With DFT (r2SCAN), we obtain for ErLa2O4Cl in P4/mmm (remark: not the ground state; doubtful: the run may have ended in a false, metastable or unconverged electronic or spin state) a density of states within about 0.2 eV of the Fermi level of 0.686 states/eV per atom and a spin polarisation near the Fermi level of -100 %.
Calculations on rhombohedral Cu5Sn in R32, no. 155 with SCAN (remark: doubtful: it includes the strain energy of another functional's geometry) yield an energy of formation of 0.04 eV per atom.
With MACE-MPA-0 (machine-learned potential), we obtain for monoclinic Cr2Ta2C3 in C2/m, no. 12 (remark: without LO-TO splitting) a top optical phonon of 673 cm⁻¹.
Calculations on BeZnHgSe3 in Cm with hybrid DFT (HSE06) yield a density of 6.255 g/cm³, a mean distance to the nearest neighbour of 2.345 Å, a lattice constant a of 13.26 Å, a lattice constant b of 3.960 Å, a lattice constant c of 5.739 Å and a β of the conventional cell of 115.6 °.
Calculations on cubic MoAl12 in Im-3, no. 204 with EAM (force field) yield a volume of 18.3 Å³ per atom.
With DFT (r2SCAN), we obtain for NiCu4S5 in I-4 a volume of 16.9 Å³ per atom.
With HISS, we obtain for tetragonal niobium tetrafluoride in I4/mmm, no. 139 (under biaxial strain of +3% in the (001) plane, other dimensions fixed) a calculated band gap of 0.00 eV.
Calculations on AlCo3 in Pm-3m (-1.5% biaxial strain in the (001) plane) with PET-OMat-S (machine-learned potential) yield an energy relative to the unstrained cell of 1.565 meV/atom and a mean in-plane stress, positive in tension of -1.593 GPa.
Measurements on WB (Cmcm) find a band gap of 0 eV (β, orthorhombic Bf CrB-type, metallic, no gap). Calculations on orthorhombic tungsten monoboride with HSE03 yield a calculated band gap of 0.00 eV.
With hybrid DFT (HSE06), we obtain for hexagonal LaSH in P-6m2, no. 187 a calculated band gap of 2.86 eV.
With r²SCAN+rVV10, we obtain for rhombohedral Rh2Ag3 in R-3m, no. 166 (P = 4 GPa) a density of states within about 0.2 eV of the Fermi level of 0.870 states/eV per atom.
Calculations on tetragonal V2Co4PtGeSi4 in I4mm, no. 107 (P = 2.5 GPa) with PBEsol+DMFT yield a largest lasting moment of a d shell in the paramagnet of 0.384 μB, a largest instantaneous moment of a d shell of 1.871 μB and a mass enhancement of the quasiparticles of 1.407.
With r²SCAN+D3(BJ), we obtain for In2Ga2Se3Te3 in P2/m a volume of 26.9 Å³ per atom.
Calculations on monoclinic GaAlBP3 in Cm, no. 8 (lattice fixed to that of GaAlBAs3) with SCAN yield a calculated smallest direct gap of 1.679 eV.
Calculations on rhombohedral BeCd6Se7 in R3, no. 146 with DFT (PBEsol) yield a bulk modulus of 56 GPa.
Calculations on orthorhombic VWB4 in Pmma, no. 51 with AM05 (remark: doubtful: it includes the strain energy of another functional's geometry) yield an energy of formation of -0.48 eV per atom.